Calculated properties

At the r2SCAN+rVV10, without spin-orbit coupling, averaged at 300 K, over all directions level, AlAs₂GaSi₂ (P6₃mc) shows an average hole effective mass of 0.60 m₀.
At the r2SCAN with the gap of HSE06, with independent particles level, ScSbS3 (Pnma) shows a largest principal refractive index at 1310 nm of 2.87.
At the r2SCAN+rVV10 level, Al₂GeMgSe₂ (I-4m2) shows a formation energy of -0.7 eV per atom.
According to r2SCAN, InNbP₄Rb₄ (I222) has a magnetic moment of 0.0 μ_B/atom.
At the Boltzmann equation in r2SCAN+U+rVV10 level, NiS2O6F2 (P-3) shows a relative contribution of phonon coherences to the lattice thermal conductivity at 300 K (BTE, r2SCAN+U) of 8.66 % and an average phonon linewidth-to-frequency ratio at 300 K from the Boltzmann transport equation with r2SCAN+U of 2.96 %.
At the r2SCAN level, Ag₂MgSe₄Sn (Pc) shows a density of 5.11 g cm⁻³, an energy above the convex hull of competing phases of -5 meV/atom and an energy of cohesion of 3.19 eV per atom.
At the r2SCAN level, O₂₆Sn₃Th₁₀(110) surface (P2/c) shows a surface energy γ of 1.8 J m⁻².
At the strained cells' stresses (r2SCAN) level, tetragonal scheelite BiO₄V (I4₁/a) (temperature: 900, bands: hse06, carriers: electrons, doping: 19) shows a P-wave modulus (AMSET input) of 198 GPa.